Simulation summary

Calculations on Ba2SrAs4 in No. 43 with r2SCAN+rVV10 yield a bulk/shear modulus ratio of 1.94, a longitudinal acoustic velocity of 3.60 km s⁻¹, a transverse wave speed cT of 1.99 km s⁻¹, an average sound speed v_avg of 2.22 km s⁻¹, a θD of 209 K and a glass limit of κ_lat of 0.42 W/mK.
With r²SCAN, we obtain for Y2RhCuGa4 in No. 38 (remark: metallic, and in good metals electrons carry most of the heat) a bulk/shear modulus ratio of 1.90, a longitudinal acoustic velocity of 4.91 km s⁻¹, a transverse wave speed cT of 2.73 km s⁻¹, an average sound speed v_avg of 3.04 km s⁻¹, a θD of 346 K and a glass limit of κ_lat of 0.85 W/mK.
Calculations on CuAg4Au4 in No. 139 with r²SCAN (remark: metallic, and in good metals electrons carry most of the heat) yield a bulk/shear modulus ratio of 4.51, a longitudinal acoustic velocity of 3.45 km s⁻¹, a transverse wave speed cT of 1.43 km s⁻¹, an average sound speed v_avg of 1.62 km s⁻¹, a θD of 188 K and a glass limit of κ_lat of 0.54 W/mK.
Calculations on Cu4(NH3)(CN2)2 in P63mc with r²SCAN yield a bulk/shear modulus ratio of 2.80, a longitudinal acoustic velocity of 4.14 km s⁻¹, a transverse wave speed cT of 2.03 km s⁻¹, an average sound speed v_avg of 2.28 km s⁻¹, a θD of 309 K and a glass limit of κ_lat of 0.94 W/mK.
With r²SCAN, we obtain for Mg2VNi9 in No. 123 (remark: metallic, and in good metals electrons carry most of the heat) a bulk/shear modulus ratio of 1.89, a longitudinal acoustic velocity of 6.23 km s⁻¹, a transverse wave speed cT of 3.47 km s⁻¹, an average sound speed v_avg of 3.86 km s⁻¹, a θD of 511 K and a glass limit of κ_lat of 1.4 W/mK.
Calculations on ordered LaSe1.75S0.25 in No. 1 with r2SCAN+rVV10 yield a bulk/shear modulus ratio of 1.79, a longitudinal acoustic velocity of 4.43 km s⁻¹, a transverse wave speed cT of 2.51 km s⁻¹, an average sound speed v_avg of 2.79 km s⁻¹, a θD of 282 K and a glass limit of κ_lat of 0.61 W/mK.
Calculations on alpha-GeSe in Pnma with r2SCAN+rVV10 yield a bulk/shear modulus ratio of 1.43, a longitudinal acoustic velocity of 3.25 km s⁻¹, a transverse wave speed cT of 1.95 km s⁻¹, an average sound speed v_avg of 2.16 km s⁻¹, a θD of 224 K and a glass limit of κ_lat of 0.48 W/mK.
With r2SCAN+rVV10, we obtain for C16H16O14U in P-1 a bulk/shear modulus ratio of 2.13, a longitudinal acoustic velocity of 3.80 km s⁻¹, a transverse wave speed cT of 2.04 km s⁻¹, an average sound speed v_avg of 2.28 km s⁻¹, a θD of 323 K and a glass limit of κ_lat of 1.0 W/mK.